DFT results

r2SCAN+rVV10 run on H-terminated Si(100)-(2×1) (one H per dimer atom), band of the rock of CH3 bonded to N (the highest in wavenumber of 3 such; 2 modes per cell) at the reacting site after the step Si-H* + HfCp(NMe2)3 → Si-Hf(C5H5)(NMe2)2* + HNMe2, slab model with a cell area of 1.2 nm² (remark: not checked against measurements; this method's intensities are noisy on Si and Ge, and weak ones by twofold or more; the product may have lower forms) finished: infrared intensity (per cell, field normal to the surface) = 5.2 km/mol
DFT (PBEsol) run on amorphous SiO2 with a surface OH density of 4.1 nm⁻², band of the antisymmetric deformation of CH3 bonded to N (mixed with the antisymmetric deformation of CH3 bonded to C; 5 modes per cell) at the reacting site before the step O-H* + O-Hf(NEtMe)3* → (O)2Hf(NEtMe)2* + HNEtMe (earlier: Hf(NEtMe)4 binds at O-H and loses NEtMe as HNEtMe), slab model with a cell area of 1.5 nm² (remark: not checked against measurements; one small patch, and a learned potential made the glass) finished: infrared intensity (per cell, field normal to the surface) = 8.1 km/mol